First-principles data

r2SCAN-D4//ωB97X-D3(BJ) (ωB97X-V for some structures) predicts that the gas-phase silylation Ru(Me-amd)2(CO)2 + SiH2Cl2 → Ru(Me-amd)(SiHCl2)(CO)2 + HMe-amd (HMe-amd: N,N'-dimethylacetamidine, Me-amd: N,N'-dimethylacetamidinate) (remark: not checked against measurements) has a ΔH_rxn at 298 K of -26.5 kJ/mol.

r2SCAN meta-GGA gives a defect pair of a substitutional Be impurity at the Ga site and a substitutional B impurity at the Ga site in wurtzite GaN (P63mc) (μ_tot(q = 0) = 1 μB, μ_tot(q = -1) = 0 μB) (remark: the pair isn't bound at some charges; such barriers missed their lab check, and real ones can be far lower) a classical activation energy for electron capture at charge 0, from the CC diagram of 0.51 eV.

harmonic transition-state theory on r2SCAN+rVV10//rev-vdW-DF2 gives the reaction N2H4* → NH2NH* + H* on Ru(0001) precovered with 9.8 CO per nm² (1.02 nm² cell) (remark: the same calculation in rev-vdW-DF2 missed its lab check on clean surfaces' barriers; any barrier to entering the layer is left out) a log10 of the reactive uptake coefficient at 300 °C, excluding site blocking by the layer of 0.0.

LC-ωPBE-D3(BJ)/SMD//B3LYP-D4 gives the aqueous cleavage of the Si-Si bond of Si(OH)3-Si(GeH3)3 (a cluster model of SiGe) by HF2⁻ (3 further explicit waters, etchant at 1 mol/L, associative path) (remark: this method missed its lab check) a Gibbs free energy of activation ΔG‡ at 25 °C for the greatest climb from the reactants or any previously reached minimum of 59.6 kJ/mol and a log10 of the pseudo-first-order Eyring rate constant per bond in s⁻¹ at 25 °C and 1 mol/L etchant of 2.3.

B2GP-PLYP-D3(BJ)//ωB97X-D3(BJ) predicts that the gas-phase ion-pair formation e⁻ + Ru(NMe2) → Ru⁻ + NMe2⁺ (rearranged) + e⁻ (remark: not checked against measurements; an atom's spin-orbit lowering may be too small) has a thermodynamic energy threshold E_thr at 0 K of 7.17 eV.

PBEsol ΔSCF on r2SCAN+rVV10 geometries predicts that a surface Pd atom (bonded to 9 Pd, and to N of the adsorbate; 0.1 Å above the adsorbate-free surface's top heavy atom; one of 4 alike) beside the adsorbed product of the step N2H4 → NH2* + NH2* (N2H4 dissociates at its N-N bond) on Pd(111) (clean surface) (0.95 nm⁻² coverage) (remark: the product may have lower forms) has a BE(Pd 3d5/2) relative to the Fermi edge with single-line experimental calibration of 335.51 eV and a Pd 3d5/2 relative binding energy (substrate line set to zero) of 0.42 eV.

r2SCAN molecular dynamics gives the recoil ejection of SO2 from the surface of monolayer of MoS2, then modified (S replaced by 2 O: 5.7 per nm²) (entire SO2 fragment knocked perpendicularly away from the surface, initially held by 2 S–O bonds with its S atom 0.71 Å lower than the highest atom, lateral cell area 1.40 nm², 0 K) (remark: not checked against measurements) an outward E_kin of SO3 after escape (estimate for 1.747 eV recoil) of 0.07 eV, an outward E_kin of SO3 after escape (estimate for 2.164 eV recoil) of 0.02 eV, an outward E_kin of SO3 after escape (estimate for 2.409 eV recoil) of 0.05 eV, an outward E_kin of SO3 after escape (estimate for 2.542 eV recoil) of 0.12 eV, an outward E_kin of SO3 after escape (estimate for 2.682 eV recoil) of 0.19 eV and an outward E_kin of SO3 after escape (estimate for 3.553 eV recoil) of 0.86 eV.

HSE06 hybrid DFT predicts that a substitutional Se impurity at the O site in monoclinic Ga2O3 (charge state +1, total spin 1/2, O site with CN = 3 (avg. O–Ga 1.91 Å), point group ≈ C1) (remark: this charge is never the stable one) has a total gallium spin population of 0.05 electrons, a total oxygen spin population of 0.39 electrons and a total selenium spin population of 0.56 electrons.

G0W0@ωB97X-D3(BJ)//ωB97X-D3(BJ) predicts that gaseous AlH(NEtMe2) (name: (ethyldimethylamine)hydridoaluminium) has an electron binding energy of occupied level 1, numbered downward from the highest with degenerate levels taken together of 6.6 eV.

r2SCAN meta-GGA gives an O atom (bonded to 2 In and 2 Zn; to 3 In and 2 Zn without the defect; 2.83 Å from the defect) at an O vacancy with one H 2.8 Å away (charge -1; as H on metal; the missing O was bonded to 3 In; the metals nearest to the vacant site are In at 1.4 Å, Zn at 2.0 Å, Zn at 2.4 Å, In at 2.5 Å and Zn at 3.2 Å) in a-In-Zn-O (cation ratio In:Zn = 2:1) (remark: such values missed their lab check; a learned potential made the glass; the structure isn't a minimum in HSE06; it may ionize in a larger cell; metals trap two of the electrons, and in HSE06 such forms are almost never as stable as charge +1) a ¹⁷O QCC (C_Q) of 5.01 MHz and an asymmetry parameter η of the electric field gradient tensor of 0.47.

HSE06 on r2SCAN geometries gives a Zn atom (neighbours O at 1.86, 1.88 and 1.89 Å; nearest metal Zn at 2.98 Å; 2.13 Å from the defect) at an O vacancy (charge +2; the missing O was bonded to 4 Zn; nearest metals Zn at 1.8 Å, Zn at 2.1 Å, Zn at 2.4 Å, Zn at 2.5 Å and Ga at 3.0 Å) in a-Ga-Zn-O (cation ratio Ga:Zn = 1:1) (remark: such values missed their lab check; a learned potential made the glass) a nuclear quadrupole coupling constant C_Q of ⁶⁷Zn of 56.0 MHz and an asymmetry parameter η of the electric field gradient tensor of 0.37.

RPBE on r2SCAN geometries gives a Na interstitial in RuSi (Pm-3m) (remark: not checked against measurements; it pushes an atom of Si off its site) a solution energy of Na relative to bulk Na of 7.19 eV.

one-shot HSE06 on r2SCAN+rVV10 orbitals and geometries gives a free-standing (010) slab of polar orthorhombic (Pca21) ZrO2 with 6 cation layers (polar c direction, nothing adsorbed, each 54 Å² 2×1 cell with 1 O vacancy and 1 Sr in place of Zr, Sr in the second cation plane from the top) (remark: not checked against measurements; the k-mesh can miss a band edge) an IP (surface near the dopants) of 8.00 eV, an IP (far surface) of 8.81 eV, an electron affinity of the surface near the dopants of 2.79 eV, a depth of the conduction band minimum below the vacuum level of the far face of 3.60 eV and a calculated band gap (counting any surface states) of 5.21 eV.

r2SCAN+rVV10 predicts that acetic acid adsorbed on fluorinated monoclinic ZrO2(001), with 7.5 bridging F per nm² (molecular adsorption, coverage 0.93 nm⁻²) has a slab deformation energy of 0.31 eV, an E(adsorbate in adsorbed geometry) − E(relaxed free adsorbate) of 0.26 eV, an interaction energy between the deformed adsorbate and the deformed surface of -2.15 eV and a ΔE_c,nl on adsorption (nonlocal dispersion term) of -0.25 eV.

r2SCAN meta-GGA gives diffusion of the pair of substitutional Cl and a vacancy on Rh sites along the Σ5 (310)[001] symmetric tilt grain boundary in CsCl-type RhAl (remark: not checked against measurements) a migration energy along [001] of 2.13 eV, a migration energy along [1-30] of 4.44 eV, a lowest-direction migration energy relative to bulk of -1.69 eV and a migration barrier in the easiest direction minus the bulk's, plus the segregation energy of -3.88 eV.

r2SCAN meta-GGA gives grain boundary diffusion of Li along the Σ5 (210)[001] symmetric tilt grain boundary in fcc Rh (remark: this method missed its lab check) an energy of substitutional Li relative to the lowest-energy Li configuration there of 0.01 eV, an energy difference between the substitutional Li–vacancy pair on Rh sites and the most stable state of Li there of 0.83 eV and an energy difference between the Li interstitial or interstitialcy and the most stable state of Li there of 0.00 eV.